| Crystal | Case | Method | Remark | Result |
|---|---|---|---|---|
| monoclinic zirconia | Be-for-Zr substitution, charge -2, C1 symmetry | DFT-r2SCAN | - | average distance between the defect Be atom and 3 neighboring O atoms 1.551 angstrom; total spin magnetic moment 0 Bohr magnetons |
| polar Pca2₁ phase of Hf0.5Zr0.5O2 with 3.12 cat.% Sc and F on 1.56% of anion sites | stress-free, one quasi-random Zr16Hf15ScO63F cell | DFT-PBEsol | not checked against measurements | direction-averaged optical permittivity 5.29 |